Computed values

transition-state theory on PBEsol predicts that an isolated Cu adatom on 2 ML of pseudomorphic Ni on Ru(0001) (remark: not checked against measurements; the search for paths was incomplete; the adatom is metastable, as it's lower once it enters or rearranges the surface; a saddle lies slightly off the traced path; a lower route may have been missed; it's partly embedded in the top layer; the added element's arrangement is assumed) has an adatom hop rate per path along the easy diffusion direction at 25 °C of 9.5e+06 s⁻¹, an adatom hop rate per path along the easy diffusion direction at 100 °C of 1.3e+08 s⁻¹, an adatom hop rate per path along the easy diffusion direction at 250 °C of 2.7e+09 s⁻¹ and an adatom hop rate per path along the easy diffusion direction at 400 °C of 1.4e+10 s⁻¹.
transition-state theory on r²SCAN+rVV10 gives a lone Hf ad-atom on Pt(111) (remark: this method missed its lab check on barriers; the program warned about an electronic state) an adatom hop rate per path along the easy diffusion direction at 25 °C of 1.4e+09 s⁻¹, an adatom hop rate per path along the easy diffusion direction at 100 °C of 6.4e+09 s⁻¹, an adatom hop rate per path along the easy diffusion direction at 250 °C of 3.5e+10 s⁻¹ and an adatom hop rate per path along the easy diffusion direction at 400 °C of 8.8e+10 s⁻¹.